Calculated properties

## α-cristobalite SiO2(101) with 4.9 single silanols per nm², reaction O-SiHCl2* + H → O-SiCl2* + H2 (hydrogen abstraction by a radical; following O-H* + SiHCl3 → O-SiHCl2* + HCl; the grafted Si is bonded to one O of the surface), 1.63 nm² cell
HSE06-D3(BJ)//r2SCAN+rVV10 results
calculated electronic gap of the thin slab model with its surface states prior to the reaction step: 7.79 eV
vacuum-referenced highest occupied level of the unreacted slab: -9.00 eV
pre-reaction slab LUMO (vs. vacuum): -1.21 eV
calculated thin-slab band gap including surface states at the transition state: 4.46 eV
calculated E_LUMO − E_HOMO of the thin slab after the step (surface states counted, any volatile product removed): 3.08 eV
post-reaction HOMO level of the slab relative to E_vac (any gaseous by-product removed): -6.78 eV